DFT results

PET-OMAD-S (machine-learned potential) predicts that Pd$_{4}$Se$_{4}$Te$_{3}$S [No. 1] (remark: doubtful: the cell and its end members may not have kept one structure) has a ΔE$_{mix}$ vs. Pca21 PdSeS and Pca21 PdSeTe of 25.45 meV per atom.